Simulation summary

Calculations on IrCo2NiGa4 (R-3m) with DFT (PBEsol) yield a computed bandgap of 0.00 eV.
Calculations on CuSiAsS (R3m) with HSE06 hybrid DFT yield a computed bandgap of 1.03 eV.
Calculations on the (100) surface of Sr4PbSe5 (I4/m) (4.9 Å film) with DFT (PBEsol) yield a computed bandgap of 0.97 eV.
Calculations on the (100) surface of Ba2Sr6Ca (C2/m) (12.5 Å film) with r2SCAN meta-GGA yield a computed bandgap of 0.00 eV.
With BEEF-vdW, we obtain for W<sub>5</sub>Ir<sub>4</sub>Ni (P4/mmm) a computed bandgap of 0.00 eV.
With HSE06 hybrid DFT, we obtain for Pt<sub>6</sub>Ir<sub>4</sub>AlCo (Amm2) (remark: not the ground state) a computed bandgap of 0.00 eV.
With HSE06 hybrid DFT, we obtain for the (11-20) facet of HfZrN<sub>2</sub> (P6<sub>3</sub>/mmc) (6.3 Å film) a computed bandgap of 0.00 eV.
With HSE06 hybrid DFT, we obtain for the (100) facet of Ba<sub>2</sub>InO<sub>3</sub>Cl (P4/nmm) (6.3 Å film) a computed bandgap of 2.94 eV.